First-principles data

crystal  system  method  remark  result
clean Co(0001)  reaction [C2H5O]* + HfCl4 → Cl* + [C2H5O]HfCl3 at a full inhibitor layer of ethanol (bound by EtOH → C2H5O* + ½ H2; 5.4 per nm²), 1.47 nm² cell, gas at 10 Pa  transition-state theory on optB88-vdW//r2SCAN+rVV10  not checked against measurements; with estimated vibrations  common logarithm of k_des in s⁻¹ for the volatile product at 250 °C 12.8
pristine TiN(100)  reaction MoCl5 → MoCl4* + Cl* at a full inhibitor layer of butanoic acid (bound by nPrCOOH → C4H7O2* + ½ H2; 5.6 per nm²), 1.78 nm² cell, gas at 10 Pa  transition-state theory on rev-vdW-DF2//r2SCAN+rVV10  not checked against measurements; an unconfirmed saddle; each molecule is taken to wait as the bound ion; the adsorbed precursor is ionized, so this holds only at about one per cell; with estimated vibrations  activation energy of the reaction from the adsorbed state, from the local Arrhenius slope at 400 °C 2.36 eV; log10 of the surface reaction rate constant relative to the adsorbed state, k in s⁻¹, T = 400 °C -6.9; log10 of the site-normalised forward rate (s⁻¹) at 400 °C, reverse step neglected -10.8